DFT results

ωB97M-V//r2SCAN+rVV10 gives the ligand transfer O* + Hacnac → O-H* + acnac* (acnac = 4-iminopent-2-en-2-olate), which hands acnac to a top Mg atom (originally bonded to 5 O) on bare MgO(100) surface (in-plane supercell area: 1.41 nm2) (remark: not checked against measurements; the ligand ends on another atom) an intrinsic activation energy (relative to the adsorbed reactant) of 0.49 eV, an energy of the TS referenced to the separated reactants of -0.67 eV, a reverse activation barrier, E_a,rev of 0.19 eV and an effective barrier, defined as the largest rise from any state to a later state of 0.49 eV.